| Formula | System | Functional | Remark | log10 of the high-pressure-limit rate constant (cm³ molecule⁻¹ s⁻¹) at 100 °C | log10 of the high-pressure-limit rate constant (cm³ molecule⁻¹ s⁻¹) at 200 °C | log10 of the high-pressure-limit rate constant (cm³ molecule⁻¹ s⁻¹) at 300 °C | log10 of the high-pressure-limit rate constant (cm³ molecule⁻¹ s⁻¹) at 400 °C |
|---|---|---|---|---|---|---|---|
| the gas-phase oxidative addition PtCl2(CO) + SiH4 → PtH(SiH3)Cl2(CO) | - | transition-state theory with Eckart tunneling on CCSD(T)//ωB97X-D3(BJ) | the same calculation in ωB97M-V missed its lab check on rates; in ωB97M-V at 300 °C it's limited by collisions, so only an upper bound; part of the path wasn't followed, so the barrier may be higher; overstated, as the saddle lies below the reactants; may be far slower at low pressure; its basis overbinds saddles with such heavy atoms, so the barrier is probably too low | -9.4 | -9.3 | -9.3 | -9.3 |
| the gas-phase abstraction HfF4 + SiH3 → HfF3 + SiH3F | - | transition-state theory with Eckart tunneling on CCSD(T)//ωB97X-D3(BJ) | not checked against measurements; strong spin-orbit coupling is left out; its basis overbinds saddles with such heavy atoms, so the barrier is probably too low | -19.7 | -18.2 | -17.2 | -16.5 |
| the gas-phase protolysis Zn(C2H5)2 + CH3OH → Zn(C2H5)(CH3O) + C2H6 | - | transition-state theory with Eckart tunneling on ωB97M-V//ωB97X-D3(BJ) | this method missed its lab check on rates | -22.5 | -20.8 | -19.7 | -18.8 |
| gas-phase reaction MoO2Br2 + Si(CH3)(OSiH3)3 → MoO2(CH3)Br + SiBr(OSiH3)3 | second reactant: a molecular model of a methyl; surface modeled: a low-k organosilicate | transition-state theory with Eckart tunneling on r²SCAN-D4//ωB97X-D3(BJ) (ωB97X-V for some structures) | not checked against measurements; another of the model's groups binds in the highest saddle, which may lie too low | -42.3 | -36.9 | -33.4 | -30.9 |
| oxidative addition IrH(CO)3(g) + NH3(g) → IrH2(NH2)(CO)3(g) | - | transition-state theory with Eckart tunneling on CCSD(T)//ωB97X-D3(BJ) | the same calculation in ωB97M-V missed its lab check on rates; may be far slower at low pressure; its basis overbinds saddles with such heavy atoms, so the barrier is probably too low | -30.4 | -26.9 | -24.5 | -22.8 |
| gas-phase reaction SiCl3(CH2CH2CH3) + Si(NH2)(OSiH3)3 → SiCl2(NH2)(CH2CH2CH3) + SiCl(OSiH3)3 | second reactant: a molecular model of an amino group on oxide; surface modeled: silicon oxynitride | transition-state theory with Eckart tunneling on PW6B95-D3(BJ)//ωB97X-D3(BJ) | not checked against measurements; another path may be far faster | -24.5 | -23.3 | -22.5 | -21.9 |
| the gas-phase oxidative addition RhH(CO)3 + HCl → RhH2Cl(CO)3 | - | transition-state theory with Eckart tunneling on PBE0-D3(BJ)//ωB97X-D3(BJ) | the same calculation in ωB97M-V missed its lab check on rates; may be far slower at low pressure | -19.4 | -18.1 | -17.2 | -16.5 |
| oxidative addition Co(CH2CHCH2)(CO)2(g) + SiH4(g) → CoH(CH2CHCH2)(SiH3)(CO)2(g) | - | transition-state theory with Eckart tunneling on PBE0-D3(BJ)//ωB97X-D3(BJ) | the same calculation in ωB97M-V missed its lab check on rates; part of the path wasn't followed, so the barrier may be higher; overstated, as the saddle lies below the reactants; may be far slower at low pressure | -12.6 | -12.9 | -13.0 | -13.0 |